Calculated properties

KNaPd (Pnma) / the learned potential PET-MAD, at its own relaxed structure and not DFT's / volume in a learned potential, at its own relaxed structure: 28.76 Å³ per atom / formation energy in a learned potential, at its own relaxed structures: 0.058 eV per atom / energy above rivals in a learned potential, at its own relaxed structures: 142 meV per atom
Th4Os3Al3 (P6_3mc) / the learned potential PET-MAD, at its own relaxed structure and not DFT's / volume in a learned potential, at its own relaxed structure: 23.20 Å³ per atom / formation energy in a learned potential, at its own relaxed structures: -0.133 eV per atom / energy above rivals in a learned potential, at its own relaxed structures: 402 meV per atom